Simulation summary

Formula & System & Functional & 5th shortest Al–C interatomic distance [Å] & Al–C stretching force constant for the 5th nearest C atom [eV/Å²] \\
\hline
cubic diamond (C) & point defect Al_{i}, charge state -1 & DFT-r2SCAN & 1.91 & 13.3 \\